We ran BEEF-vdW on a substitutional Fe impurity at the Cu site (FeCu) in stannite Cu2CdSnTe4 (1 out of 8) and found that its total magnetization of the cell is 3.088 μB and its maximum site-projected spin moment is 2.853 μB.